First-principles data

r2SCAN gives a Ca dopant on an Al site in wurtzite AlN a Bader charge of the Ca atom (defect charge -1) of 1.41 e.

r2SCAN+rVV10 predicts that a Ca dopant on an In site in zincblende InP has a Bader charge of the Ca atom (defect charge 0) of 1.43 e and a Bader charge of the Ca atom (defect charge -1) of 1.42 e.

r2SCAN+rVV10 gives a top Ca atom (originally bonded to 7 F) carrying 1 Br (the surface has 1 F fewer) on (111) CaF2 surface (1.52 nm² cell) a Bader charge of the Ca atom of 1.68 e, an outward displacement of the Ca atom of 0.01 Å, a length of the Ca atom's shortest bond to the surface of 2.30 Å and a number of the Ca atom's remaining bonds to the surface of 6.

r2SCAN gives a Ca dopant on a W site in WO3 in No. 14 (remark: this charge state isn't settled) a Bader charge of the Ca atom (defect charge -2) of 1.64 e and a Bader charge of the Ca atom (defect charge -4) of 1.61 e.

r2SCAN predicts that a Ca dopant on a Ge site in zincblende GeSi in No. 216 has a Bader charge of the Ca atom (defect charge 0) of 1.34 e, a Bader charge of the Ca atom (defect charge -1) of 1.33 e and a Bader charge of the Ca atom (defect charge -2) of 1.32 e.

r2SCAN gives Ca on Si's site in α-Si3N4 in P31c (on the 6c site with 4 N neighbours at a mean 1.74 Å) (remark: this charge state isn't settled) a Bader charge of the Ca atom (defect charge +4) of 1.59 e, a Bader charge of the Ca atom (defect charge +2) of 1.54 e and a Bader charge of the Ca atom (defect charge -2) of 1.50 e.